First-principles data

vdW-DF3-opt1 predicts that Sr3Sc2O6 in I4/mmm (+1.2% biaxial strain in the (001) plane) has a cell volume per atom of 15.0 A^3/atom.